DFT results

* oxygen on the (0001) face of cobalt subjected to +3% strain: r2SCAN O adatom adsorption energy (1/4 ML) -2.94 eV, adsorption energy of oxygen on increasing the coverage from 1/4 to 1/2 ML -2.28 eV, differential O adsorption energy from 1/2 to 1 ML -1.45 eV, ν(O–surface) at 1/4 ML coverage 460 cm⁻¹
* oxygen on a monolayer of Tc on Pt(111): PET-MAD (a learned potential) O adatom adsorption energy (1/4 ML) -4.84 eV, adsorption energy of oxygen on increasing the coverage from 1/4 to 1/2 ML -4.43 eV, differential O adsorption energy from 1/2 to 1 ML -3.85 eV, ν(O–surface) at 1/4 ML coverage 497 cm⁻¹